DFT results

Ag-W compound AgW$_3$ (Fm$\bar{3}$m, No. 225) by r2SCAN -> min. optical phonon freq. at Γ (imag. as negative) 94.40 cm⁻¹
B2 WMo (Pm$\bar{3}$m, No. 221), (001)-plane biaxial strain: +2% by EAM (force field) -> min. optical phonon freq. at Γ (imag. as negative) 180.4 cm⁻¹
Ni-Cu-Al compound Ni$_2$CuAl (P4/mmm, No. 123) by PBEsol -> min. optical phonon freq. at Γ (imag. as negative) 183.6 cm⁻¹
Sr3TiGeO7 (I4mm) by MACE-MPA-0+D3(BJ) (machine-learned potential) -> min. optical phonon freq. at Γ (imag. as negative) 91.45 cm⁻¹